Zr36Ni11BiN12 (space group No. 25) by r²SCAN → formation energy from the elements -1.03 eV atom⁻¹
PdHf3V8O24 (space group P-1) by HSE → formation energy from the elements -2.67 eV atom⁻¹
NaAgGa2O4 (space group No. 7) by HSE → formation energy from the elements -1.59 eV atom⁻¹
BaCdO (space group No. 129) by r²SCAN → formation energy from the elements -1.74 eV atom⁻¹
Y6Zr3O13Cl2F2 (space group No. 166) by r2SCAN+rVV10 → formation energy from the elements -3.79 eV atom⁻¹
Rb2Ba3Mo3Re2O20 (space group No. 82) by r²SCAN → formation energy from the elements -2.46 eV atom⁻¹
La2SmInSbAs2 (space group No. 129) by r²SCAN → formation energy from the elements -1.44 eV atom⁻¹
MgPt3Sn5 (space group No. 44) by r²SCAN → formation energy from the elements -0.57 eV atom⁻¹
Th2N2Po (space group No. 139) by HSEsol → formation energy from the elements -1.96 eV atom⁻¹
SmTc2Si2 (space group No. 139) by r²SCAN → formation energy from the elements -0.66 eV atom⁻¹
Sc3GeS2 (space group I4/mmm) by r²SCAN → formation energy from the elements -1.73 eV atom⁻¹
TiSi17N24 (space group No. 6) by r²SCAN → formation energy from the elements -1.28 eV atom⁻¹